Calculated properties

triclinic Sc<sub>3</sub>TiO<sub>6</sub> in P-1 | r2SCAN+U shifted to the HSE06 gap | refractive index at 589 nm (at 17° from c): 2.11 | refractive index at 589 nm (at 3° from a): 2.12 | refractive index at 589 nm (at 19° from b): 2.16
monoclinic SbNS<sub>2</sub>F<sub>6</sub> in C2/m | r2SCAN+rVV10 shifted to the HSE06 gap | refractive index at 589 nm (at 26° from c): 1.54 | refractive index at 589 nm (along b): 1.54 | refractive index at 589 nm (at 26° from a): 2.83
tetragonal Ba<sub>5</sub>Gd<sub>8</sub>Zn<sub>4</sub>O<sub>21</sub> in I4/m | r2SCAN shifted to the HSE06 gap | refractive index at 589 nm (across c): 2.06 | refractive index at 589 nm (along c): 2.04
orthorhombic EuIBr in Pnma | r2SCAN+rVV10 shifted to the HSE06 gap | refractive index at 589 nm (along a): 2.07 | refractive index at 589 nm (along b): 2.09 | refractive index at 589 nm (along c): 2.07
CuAsP in P21/c | r2SCAN shifted to the HSE06 gap | refractive index at 589 nm (at 55° from a): 4.33 | refractive index at 589 nm (at 34° from c): 4.81 | refractive index at 589 nm (along b): 4.95
monoclinic NiCo<sub>3</sub>O<sub>8</sub> in C2/m | r2SCAN+U shifted to the HSE06 gap | refractive index at 589 nm (at 50° from a): 3.14 | refractive index at 589 nm (along b): 3.15 | refractive index at 589 nm (at 16° from c): 3.19
rhombohedral Cs<sub>2</sub>TlAl<sub>3</sub>F<sub>12</sub> in R-3m | r2SCAN shifted to the HSE06 gap+SOC | refractive index at 589 nm (across c): 1.54 | refractive index at 589 nm (along c): 1.53
monoclinic NiS<sub>6</sub>F<sub>2</sub> in C2/m | r2SCAN+rVV10 shifted to the HSE06 gap | refractive index at 589 nm (along c): 2.16 | refractive index at 589 nm (along b): 2.48 | refractive index at 589 nm (along a): 2.73